When orthorhombic CaVO3 (121) (Pnma) (on: anion) is calculated with r2SCAN+U, the adsorption energy of H on an anion is -0.82 eV.

When distorted infinite-layer CaFeO2 (101) is calculated with r2SCAN+U, the adsorption energy of H on an anion is 0.35 eV.

We ran r2SCAN+U on the (100) surface of Fe2Ge3O8 (C2/m) and found that its adsorption energy of H on an anion is 1.34 eV.

We ran r2SCAN+U with 1.5 eV on W on the (010) surface of YMnW2O8 (P-1) (on: anion, u: W 1.5) and found that its adsorption energy of H on an anion is 0.41 eV.

We ran r²SCAN on SrSnTeO6 (0001) (P312) and found that its adsorption energy of H on an anion is 0.22 eV.

We ran r²SCAN on Nd3BiO6 (111) (Ia-3) (on: anion) and found that its adsorption energy of H on an anion is 0.05 eV.

We ran r2SCAN+U on Mg3Fe3(AsO4)4 (100) (P2_1/c) and found that its adsorption energy of H on an anion is -0.65 eV.

When Ca2VO3 (10-12) (P-3m1) (on: anion, u: V 0) is calculated with r2SCAN+U with 0 eV on V, the adsorption energy of H on an anion is 1.18 eV.

We ran r²SCAN on PrTa3O9 (10-2) (P2_1/m) and found that its adsorption energy of H on an anion is 0.77 eV.

We ran r²SCAN on the (010) surface of Gd2W3O12 (C2/c) and found that its adsorption energy of H on an anion is 0.89 eV.

When SrBiFeTiO6 (10-10) (R3) (on: anion) is calculated with r2SCAN+U, the adsorption energy of H on an anion is -1.47 eV.

We ran r2SCAN+U on the (100) surface of Mn2V3O8 (C2/m) (on: anion) and found that its adsorption energy of H on an anion is -0.40 eV.

When the (100) surface of Pb2Ti3O8 (C2/m) is calculated with r2SCAN+U, the adsorption energy of H on an anion is 0.43 eV.

When BaSrZr2O6 (110) (I4mm) is calculated with r²SCAN, the adsorption energy of H on an anion is 1.21 eV.

We ran r2SCAN+U on zircon-type scandium orthovanadate (100) (I4_1/amd) and found that its adsorption energy of H on an anion is -0.09 eV.

When ScTi2O5 (010) (Cc) is calculated with r2SCAN+U, the adsorption energy of H on an anion is -0.36 eV.

We ran r2SCAN+U on the (100) surface of V3O7 (C2/c) and found that its adsorption energy of H on an anion is -1.18 eV.

When the (110) face of Ca2V2O7 (calcium pyrovanadate) (C2/m) is calculated with r2SCAN+U, the adsorption energy of H on an anion is 0.02 eV.

When zircon-type NbBO4 (100) (on: anion) is calculated with r²SCAN, the adsorption energy of H on an anion is -0.02 eV.

We ran r2SCAN+U with 3 eV on V on ScV2O6 (010) (Cm) (on: anion, u: V 3) and found that its adsorption energy of H on an anion is -1.34 eV.

We ran r2SCAN+U on LuMoO4 (010) (C2/c) and found that its adsorption energy of H on an anion is -0.75 eV.

We ran r2SCAN+U on the (121) face of CaMnO3 (calcium manganese oxide) (Pnma) and found that its adsorption energy of H on an anion is -2.13 eV.

When the (01-18) surface of Ba2MnTiO6 (R-3m) is calculated with r2SCAN+U, the adsorption energy of H on an anion is -2.25 eV.

We ran r2SCAN+U on CuMnO2 (100) (C2/m) and found that its adsorption energy of H on an anion is 0.21 eV.